Simulation summary

* SnGa2Pt9 [P4/mmm]: r²SCAN volume per atom 15.4 A^3/atom
* ZnMgBa2Sb4 [I-4m2]: r²SCAN+rVV10 dNN(Mg–Sb) 2.81 Å, dNN(Zn–Sb) 2.81 Å, nearest-neighbour spacing d(Sb–Sb) 3.16 Å, dNN(Ba–Sb) 3.55 Å
* BaPt2Ge2 [I4/mmm]: r²SCAN absolute value of eQV_zz/h at the germanium nucleus 36.6 MHz, highest NQR transition frequency for Ge 6.10 MHz
* KV2P4O14 [P-1]: r²SCAN+U absolute value of eQV_zz/h at the vanadium nucleus 8.32 MHz, highest NQR transition frequency for V 1.66 MHz
* Mn2IBrCl2 [R3m]: r²SCAN+U+rVV10 hole effective mass mh* in the (001) plane 0.80 m_e
* Cu3LaO4 [Pm-3n]: r²SCAN+U mean Bader charge on lanthanum atoms 2.13 e, mean Bader charge on copper atoms 0.88 e, mean Bader charge on oxygen atoms -1.20 e
* Al4Zn5 [I4/mmm]: r²SCAN volume per atom 15.2 A^3/atom
* VPbF6 [P-1]: HSE06 theoretical min. direct gap 3.11 eV, theoretical E_gap with SO coupling 2.94 eV
* Nb7Ti [I4/mmm]: r²SCAN CIELAB lightness L* 77, CIE a* 2, CIE 1976 b* coordinate -3, CIELAB chroma 3
* Sn3Pt2PdLa3 [P-62m]: r²SCAN dip position in the reflection spectrum 420 nm, reflectance at the dip minimum 43 %
* Pb8O5(PO4)2 [C2/m]: r²SCAN+rVV10 calculated density 8.38 g/cm^3
* TaAcSr2N4 [Pmn21]: r²SCAN electron effective mass me* along the c direction 0.45 m_e, effective mass of electrons along the crystallographic a axis 0.47 m_e, electron effective mass along the b axis 0.59 m_e